DFT results

| crystal | space group | case | functional | result |
|---|---|---|---|---|
| BrCl2Rb3 | P-6m2 | +2.4% uniaxial strain along [0001], other dimensions held | DFT-PBE | mean distance to the nearest neighbour 3.419 Å; shortest distance from Br to its first shell of neighbours 3.498 Å; longest distance from Br to its first shell of neighbours 3.498 Å |
| ordered Sc0.5In0.5N | P-3m1 | +2.4% uniaxial strain along [0001], other dimensions held | DFT-PBE | mean distance to the nearest neighbour 2.315 Å; shortest distance from N to its first shell of neighbours 2.276 Å; longest distance from N to its first shell of neighbours 2.361 Å |
| ordered Hf0.5Zr0.5SeTe | - | free-standing 2D crystal, +1.5% biaxial strain in its plane | DFT-PBEsol | mean distance to the nearest neighbour 2.730 Å; height between the outermost atoms 3.312 Å; shortest distance from Te to its first shell of neighbours 2.887 Å; longest distance from Te to its first shell of neighbours 2.909 Å |
| PbTiSe3 | - | sheet | rev-vdW-DF2 | mean distance to the nearest neighbour 2.666 Å; height between the outermost atoms 7.709 Å; lattice constant a 3.698 Å; mean distance from the Se site to its 3 nearest neighbours 2.656 Å |
| Cs4HFBr2 | Cmmm | on the lattice of Cs4HFI2 | DFT-PBE | mean distance to the nearest neighbour 3.269 Å; mean distance from the Br site to its 14 nearest neighbours 4.185 Å |
| HfZr3N4 | Pm-3m | on the lattice of HfTi3N4 | DFT-PBEsol | mean distance to the nearest neighbour 2.148 Å; mean distance from the Zr site to its 6 nearest neighbours 2.148 Å |
| ordered Ga0.4Al0.6P0.4As0.6 | Imm2 | -3% biaxial strain in the (100) plane, other dimensions held | DFT-PBE | mean distance to the nearest neighbour 2.368 Å; shortest distance from As to its first shell of neighbours 2.415 Å; longest distance from As to its first shell of neighbours 2.432 Å |
| HgPb2SnTe4 | P4/mmm | +4.5% biaxial strain in the (110) plane, other dimensions held | DFT-PBEsol | mean distance to the nearest neighbour 3.142 Å; shortest distance from Hg to its first shell of neighbours 3.139 Å; longest distance from Hg to its first shell of neighbours 3.463 Å |
| Ga2ScZr | Pmmm | +2% biaxial strain in the (001) plane, other dimensions held | DFT-PBEsol | mean distance to the nearest neighbour 2.949 Å; shortest distance from Sc to its first shell of neighbours 2.947 Å; longest distance from Sc to its first shell of neighbours 3.105 Å |
| LiBiTeO6 | Imma | +1.5% biaxial strain in the (001) plane, other dimensions held | DFT-r2SCAN | mean distance to the nearest neighbour 2.021 Å; shortest distance from O to its first shell of neighbours 1.918 Å; longest distance from O to its first shell of neighbours 2.109 Å |
| ordered Mg0.5Cd0.5Se | P63mc | on the lattice of MgZnSe2 | DFT-PBE | mean distance to the nearest neighbour 2.521 Å; mean distance from the Cd site to its 4 nearest neighbours 2.583 Å |
| AgCl6Cs2Y | Fm-3m | +2% biaxial strain in the (001) plane, other dimensions held | DFT-PBEsol | mean distance to the nearest neighbour 2.858 Å; shortest distance from Cl to its first shell of neighbours 2.621 Å; longest distance from Cl to its first shell of neighbours 2.762 Å |
| NbC | Fm-3m | on the lattice of ZrC | DFT-PBEsol | mean distance to the nearest neighbour 2.334 Å; mean distance from the Nb site to its 6 nearest neighbours 2.334 Å |
| Al2N3Y | P21/m | on the lattice of YSc2N3 | DFT-r2SCAN | mean distance to the nearest neighbour 1.934 Å; mean distance from the Al site to its 6 nearest neighbours 2.195 Å |
| Ag2Cu4Ni | I4mm | -4.5% biaxial strain in the (001) plane, other dimensions held | DFT-PBEsol | mean distance to the nearest neighbour 2.441 Å; shortest distance from Ni to its first shell of neighbours 2.367 Å; longest distance from Ni to its first shell of neighbours 2.368 Å |
| Mn2Te3 | R-3c | +1.6% biaxial strain in the (0001) plane, other dimensions held | DFT-PBEsol | mean distance to the nearest neighbour 2.658 Å; shortest distance from Te to its first shell of neighbours 2.658 Å |
| TaNb7C4N4 | C2 | +2.4% biaxial strain in the (001) plane, other dimensions held | DFT-r2SCAN | mean distance to the nearest neighbour 2.249 Å; shortest distance from Ta to its first shell of neighbours 2.248 Å; longest distance from Ta to its first shell of neighbours 2.269 Å |
| ordered TiGe0.5Si0.5O4 | C2/m | on the lattice of Sn2GeSiO8 | DFT-r2SCAN | mean distance to the nearest neighbour 1.890 Å; mean distance from the Ti site to its 6 nearest neighbours 1.999 Å |
| hexagonal BaO3Ti | - | +4.5% shear strain between [0001] and [1-100] | DFT-PBE | mean distance to the nearest neighbour 2.125 Å; shortest distance from Ba to its first shell of neighbours 2.749 Å; longest distance from Ba to its first shell of neighbours 3.061 Å |
| AsBiCs2O4 | C2 | on the lattice of Cs2BiSbO4 | DFT-PBE | mean distance to the nearest neighbour 2.221 Å; mean distance from the As site to its 4 nearest neighbours 2.014 Å |
| AlAsBiIn | Pmm2 | -3% biaxial strain in the (100) plane, other dimensions held | DFT-PBEsol | mean distance to the nearest neighbour 2.559 Å; shortest distance from As to its first shell of neighbours 2.488 Å; longest distance from As to its first shell of neighbours 2.611 Å |
| ordered PbSi2As1.5P1.5 | - | free-standing 2D crystal, on the lattice of Si4Ge2As3P3 | DFT-PBE | mean distance to the nearest neighbour 2.358 Å; height between the outermost atoms 5.289 Å; mean distance from the Pb site to its 4 nearest neighbours 2.616 Å |
| ScMgBiSb | P4/nmm | on the lattice of LaMgBiSb | DFT-PBE | mean distance to the nearest neighbour 3.134 Å; mean distance from the Sc site to its 12 nearest neighbours 3.584 Å |
| Pb2GeSiO8 | I-4 | on the lattice of Sn2GeSiO8 | DFT-r2SCAN | mean distance to the nearest neighbour 1.766 Å |